First-principles data

the reaction CH3* → CH2* + H* on Mo(321) precovered with 7.2 CH3 per nm², 1.11 nm² cell; harmonic transition-state theory on r²SCAN+rVV10//rev-vdW-DF2 (remark: the same calculation in rev-vdW-DF2 missed its lab check on clean surfaces' barriers; the search may have missed a lower arrangement of the layer); log10 of the forward rate constant in s⁻¹ (200 °C) 9.4; log10 of the forward rate constant in s⁻¹ (300 °C) 10.0; log10 of the forward rate constant in s⁻¹ (400 °C) 10.5; log10 of the backward rate constant in s⁻¹ (300 °C, per site at unit coverages) 4.1
reaction Cu(P(CH3)3)(acac)* + H* → Cu(P(CH3)3)* + Hacac* on Al-terminated θ-CuAl2(001) precovered with 16.4 H per nm², 1.83 nm² cell, Hacac: acetylacetone (enol), acac: acetylacetonate; harmonic transition-state theory on r²SCAN+rVV10//rev-vdW-DF2 (remark: the same calculation in rev-vdW-DF2 missed its lab check on clean surfaces' barriers; the surface itself rearranges; a bond is so stretched that an adsorbate may be little more than its pieces; the layer rearranges into a higher form than its reference, and a lower one may exist; an adsorbed state may be short-lived; it may split as it lands; the barrier may be far too high, as the path may not begin at the reactant's lowest pose; may include a further rebuilding of the surface; only an estimate, as no saddle converged; may be too fast, as any rise to the separated fragments isn't counted); log10 of the forward rate constant in s⁻¹ (200 °C, per site at unit coverages) -10.4; log10 of the forward rate constant in s⁻¹ (300 °C, per site at unit coverages) -6.2; log10 of the forward rate constant in s⁻¹ (400 °C, per site at unit coverages) -3.2